Computed values

## RhMoTaTi(110) (space group F-43m), film 11.1 angstroms in thickness
PET-OMAD-S (machine-learned potential) results
surface formation energy: 2.53 J m-2

## Mn6Rh5Pd (space group Cmmm), (010) surface, 6.4 Å film
DFT-HSE06 results
remark: doubtful: it includes the strain energy of another functional's geometry
surface formation energy: 1.85 J m-2

## MnLiF4(110) (space group P2_1/c), film 8.5 angstroms in thickness
DFT-PBEsol results
surface formation energy: 0.62 J m-2

## Al2Ag2La(100) (space group P4/nmm), film 6.6 angstroms in thickness
DFT-r2SCAN results
surface formation energy: 1.21 J m-2